Simulation summary

- Pd2AuIn [I4/mmm, tetragonal]: DFT (r2SCAN) magnetization M 0.00 μB per atom
- Mg2CdSb2 [Ibca]: r2SCANh magnetization M 0.00 μB per atom
- FeNi2 [P2/m]: DFT (r2SCAN) formation energy -0.07 eV/atom
- BiNiSe [Pmn21, orthorhombic]: r2SCAN+rVV10 bulk modulus B0 87 GPa
- RbNa2Th6Mg8P8N6H [R3m]: r2SCAN+rVV10 formation energy -1.28 eV/atom
- Ga2AlN3 [Imm2, orthorhombic]: DFT (r2SCAN) formation energy -0.97 eV/atom
- BeTe [P63mc, hexagonal], Sb-on-Te substitution (Sb_Te): r2SCAN+rVV10, against HSE06's band edges depth of the defect's deepest level from the nearer band edge 0.57 eV, acceptor energy level EA measured from the top of the valence band 0.57 eV, classical barrier for nonradiative carrier capture 4.26 eV, acceptor PL peak energy 2.06 eV
- CsNaLu2Te4(001) surface [Cmcm, orthorhombic]: HSE06, as a correction to r2SCAN+rVV10 (remark: about 0.7 eV more on a face of like energy) ionization potential from the HSE06 hybrid functional 3.91 eV, electron affinity χ of the lowest-energy surface calculated with HSE06 2.11 eV
- VMnSi4(11-22) surface [P6422, hexagonal], no spin: DFT (r2SCAN) surface energy σ 2.00 J m⁻²
- LuHfTaO6 [Pc, monoclinic]: hybrid DFT (HSE06) calculated band gap 5.02 eV
- Cs2BeO2 [I4/mmm]: DFT (r2SCAN) magnetization M 0.00 μB per atom
- A15 Mo3Pt [Pm-3n], (100) surface: DFT (r2SCAN) surface energy σ 2.89 J m⁻²
- rock-salt LaSb: DFT (r2SCAN) formation energy -1.53 eV/atom [experimental value: formation enthalpy -70.8 kcal/mol (NaCl type)]
- LiCuSiS3 [Cc]: DD-r2SCANH with spin-orbit coupling difference between the lowest direct and fundamental band gaps (E_dir − Eg) in DD-r2SCANH 0.07 eV
- TiO(NO3)2(0001) surface [P31, trigonal]: r2SCAN+U+rVV10 (remark: perhaps lowered by a distortion) surface energy σ 0.40 J m⁻²
- t-BaSnF4(001) surface: r2SCAN+rVV10 E_vac − E_VBM 5.95 eV
- Ta3C2(0001) surface [P-3m1, trigonal]: DFT (r2SCAN) (remark: perhaps lowered by a distortion) surface energy σ 2.54 J m⁻²
- Ho2ScHfRe6Os2 [P3m1, trigonal]: DFT (r2SCAN) formation energy -0.37 eV/atom
- Ni4Zn2AlGe(111) surface [Pmmm, orthorhombic], no spin: DFT (r2SCAN) surface energy σ 1.53 J m⁻²
- Ni5AlSi [P4/mmm]: DFT (r2SCAN) (remark: the magnetic order is undecided) magnetization M 0.04 μB per atom
- Ba16Sr7PtU8O48 [I4/mmm]: DFT-PBEsol magnetization M 0.00 μB per atom
- Y4Rh3Pd9 [Pm-3m, cubic]: DFT (r2SCAN) magnetization M 0.00 μB per atom
- LiYMgSe3 [C2/m]: r2SCAN+rVV10 average volume per atom 21.9 Å³ per atom
- Ti4CuAl11 [I4/mmm], (211) surface: DFT (r2SCAN) surface energy σ 1.68 J m⁻²